Simulation summary

According to r2SCAN, Ca3Sn13 (Amm2) has a Bader volume averaged over Ca sites of 15.1 Å³ and a Bader volume averaged over Sn sites of 30.4 Å³.
According to r2SCAN, CaZr4Zn5 (P4/mmm) has a bare plasma frequency ωpl of 2.24 eV, an rms band velocity at the Fermi level of 3.94 ×10⁵ m/s, a resistivity–mean free path product (ρλ) of 40.1 ×10⁻¹⁶ Ω m², a smallest intraband plasma frequency of 1.04 eV, a maximum plasma energy ħω_p of 2.64 eV and a ρλ product along the best axis of 29.1 ×10⁻¹⁶ Ω m².
According to r²SCAN+rVV10, Ga3AsTe3 (Pmn21) has a V/N of 28.5 Å3/atom.
At the r2SCAN level, Mg2ZnSe2S (Cmc21) shows a conduction-band effective mass of 0.22 m₀.
According to r2SCAN, Ta5W2 (R-3m) has a theoretical E_gap with SO coupling of 0.00 eV.
According to r²SCAN+rVV10 shifted to the HSE06 gap, K2NaIBr6 (P-1) has a refractive index at 589 nm in a direction 51° from the a axis of 1.74, a 589 nm refractive index along an indicatrix axis inclined at 40° to b of 2.59 and a principal refractive index at 589 nm (axis inclined 29° to c) of 4.27.
At the r2SCAN level, potassium difluoroiodate (Pca21) shows a convex hull distance ΔE_hull of 0.0 meV atom⁻¹, a cohesive energy Ec of 3.14 eV/atom, a crystal density of 3.74 g/cc and a ΔHf (incl. SOC) of -1.539 eV/atom. Experiment gives it a formation enthalpy of -876.6 kJ/mol, or -1.514 eV/atom (single crystal, 298 K).
At the r²SCAN+rVV10 level, Na4Br3Cl (Pm-3m) shows a theoretical direct gap Eg^dir of 5.19 eV.